DFT results

We ran DFT (r2SCAN) on tetragonal ordered CdTe0.2S0.8 (I-4, tetragonal) and found that its mean atomic volume is 27.0 Å³/atom.
When K2PtIn (R3m) is calculated with DFT (r2SCAN), the mean atomic volume is 41.9 Å³/atom.